Computed values

ωB97X-D3(BJ) predicts that the homogeneous gas reaction HfF₄ + CH₃ → HfF₃ + CH₃F (abstraction route) has a Hirshfeld charge of Hf in the first product of 0.85 e, a new C–F bond length in the second product of 1.39 Å, a Mayer bond order of the second product's new carbon–fluorine bond of 0.86 and a partial atomic charge of carbon in the second product (Hirshfeld method) of -0.01 e. ωB97X-D3(BJ) predicts that H + HfI₄ → HI + HfI₃ (abstraction, gas phase) has a Hirshfeld charge of Hf in the first product of 0.37 e, a new H–I bond length in the second product of 1.61 Å and a Mayer bond order of the second product's new hydrogen–iodine bond of 0.99.